DFT results

At the MS-B86bl level, LaGa2Sb (P4/mmm) (remark: doubtful: it includes the strain energy of another functional's geometry) shows a formation enthalpy of -0.63 eV per atom.
At the SevenNet-0 (machine-learned potential) level, Al₃Rh (Cmcm) shows a formation enthalpy of -0.61 eV per atom.
At the GGA-PBEsol level, MoNaCsCl₆ (P312) shows a formation enthalpy of -1.40 eV per atom.
At the HSE level, BaScCu2Si2 (P-3m1) shows a formation enthalpy of -0.53 eV per atom.
According to GGA-PBEsol, Sn₂CaSrS₄ (P2/m) has a formation enthalpy of -1.29 eV per atom.
At the DFT-LDA level, CaSr₂SbBr₂Cl (P4/mmm) (remark: doubtful: it includes the strain energy of another functional's geometry) shows a formation enthalpy of -1.95 eV per atom.
According to r2SCAN+rVV10+SOC, Ge₅S₂Se₃ (I4/mmm) has a formation enthalpy of -0.18 eV per atom.
At the BEEF-vdW level, SrAuAs (P-6m2) shows a formation enthalpy of -0.91 eV per atom.